{"formula": "SrCu8As4", "sg": "I4/m", "xc": "r2SCAN meta-GGA", "number of 3d electrons per copper atom in filled states": 9.7, "Cu 3d-band center vs. EF (occupied states) [eV]": -3.13, "number of 4s electrons per arsenic atom in filled states": 1.7, "As 4s-band center vs. EF (occupied states) [eV]": -11.51, "number of 4p electrons per arsenic atom in filled states": 4.3, "As 4p-band center vs. EF (occupied states) [eV]": -3.75}